First-principles data

compound  symmetry  system  functional  remark  result
4H-carborundum  P63mc  Cl-F pair (Cl_C–F_i), at the k site of C, total magnetic moment 0 μ_B for q = +2 and 1 μ_B for q = +1  DD-r2SCAN  such values missed their lab check  vertical emission energy if radiative (electron capture at charge +2) 0.68 eV; vertical photoionization energy (electron release from charge +1) 1.87 eV; vertical emission energy if radiative (hole capture at charge +1) 1.63 eV; vertical photoionization energy (hole release from charge +2) 2.82 eV
pristine GaN(10-10)  -  ordered monolayer of the thiol C12H10S (R-SH → RS* + H*, R = biphenyl-4-yl, H* on a surface anion), 4.06 molecules/nm², 2 per cell  rev-vdW-DF2  this kind of calculation missed its lab check; such tilts were far too large  mean tilt of the tails from the surface normal 35 degrees